Calculated properties

GGA-PBE run on Cu₅Al (space group C2/m), (100) facet, 6.3 Å thick film finished: surface energy σ = 1.33 J m⁻²